We ran TASK on r2SCAN geometries on Ca-substituted GaAs (F-43m, Ga-site dopant fraction 6.25%, dopant concentration 1.4×10²¹ cm⁻³) (neutral dopants on a regular lattice, r2SCAN cell of the dopant-free crystal, SOC off) (remark: not checked against measurements) and found that its Fermi level depth below the valence band maximum (undoped host, rigid-band approximation, same hole concentration) is 0.364 eV and its rigid-band DOS at E_F of the host at the same p-type carrier concentration is 6.1e+21 per eV per cm³.
When Si-substituted AlSb (F-43m, Sb-site dopant fraction 6.25%, dopant concentration 1.1×10²¹ cm⁻³) (neutral dopant repeated periodically, cell clamped at the dopant-free r2SCAN+rVV10 lattice, SO coupling ignored) is calculated with TASK on r2SCAN geometries (remark: not checked against measurements), the Fermi level depth below the valence band maximum (undoped host, rigid-band approximation, same hole concentration) is 0.283 eV and the rigid-band DOS at E_F of the host at the same p-type carrier concentration is 5.9e+21 per eV per cm³.
We ran LAK on r2SCAN geometries on the P-4m2 phase of GaAlAs2 with beryllium substituted for 6.25% of its aluminum atoms (6.8×10²⁰ dopants per cm³) (neutral dopants arranged periodically in an ordered alloy, fixed undoped r2SCAN cell, without spin-orbit interaction) (remark: not checked against measurements) and found that its E_VBM − E_F of the pure host at equal hole concentration with a homogeneous compensating background charge is 0.185 eV.
We ran TASK on r2SCAN geometries on the P-4m2 phase of Si3Ge with gallium substituted for 1.56% of its germanium atoms (1.9×10²⁰ dopants per cm³) (neutral dopants arranged periodically in an ordered alloy, fixed undoped r2SCAN cell, without spin-orbit interaction) (remark: not checked against measurements) and found that its E_VBM − E_F of the pure host at equal hole concentration with a homogeneous compensating background charge is 0.138 eV.